When LiNbO3 (R3c) is measured, the band gap is 4.19 eV (ultraviolet reflectivity).
Q: What does r²SCAN give for ferroelectric LiNbO3 (R3c)?
A: The calculated band gap is 3.88 eV.

Q: What does GGA-PBE give for Cd2CrGe2 (Imm2) (remark: doubtful: it includes the strain energy of another functional's geometry)?
A: The energy of formation is 0.39 eV per atom.

Q: What does r²SCAN give for Cu2 In3 Sn1 (Amm2, no. 38)?
A: The calculated band gap is 0.00 eV.

Q: What does PET-MAD-S 1.6 (machine-learned potential) give for C1 Hf3 N3 Zr1 (Pmm2, no. 25) (remark: without LO-TO splitting)?
A: The top optical phonon is 586 cm⁻¹.

Q: What does HSE06@PBE give for C1 Ge1 N2 O1 (P21, no. 4)?
A: The calculated band gap is 5.41 eV.

Task: estimate the r²SCAN result for Li2Cu2SeTe (P4mm) (remark: doubtful).
Answer: hole mass (harmonic mean over directions) 0.380 m_e

Q: What does PET-MAD-S 1.6 (machine-learned potential) give for δ′-Ti2N (I41/amd) (+0.8% biaxial strain in the (001) plane)?
A: The energy relative to the unstrained cell is 1.977 meV/atom and the mean in-plane stress, positive in tension is 3.086 GPa.

Task: estimate the GGA-PBE result for Ba3 Hf1 O9 Ti2 (Cmmm, no. 65).
Answer: lattice constant a 5.774 Å, lattice constant b 17.32 Å, lattice constant c 4.108 Å, density 6.711 g/cm³ and mean distance to the nearest neighbour 2.178 Å